{"compound": "amorphous ternary oxide containing gallium and zinc in a mole ratio of 5 to 1", "system": "O atom (bonded to 3 Ga; 2.46 Å from the defect) at an O vacancy (charge 0; the missing O was bonded to 3 Ga; nearest metals Ga at 1.5 Å, Ga at 1.7 Å, Ga at 2.9 Å, Ga at 3.0 Å and Zn at 3.5 Å)", "method": "r²SCAN", "remark": "such values missed their lab check; a learned potential made the glass", "electric quadrupole coupling constant C_Q of the O-17 nucleus [MHz]": 5.80, "electric field gradient asymmetry parameter": 0.35}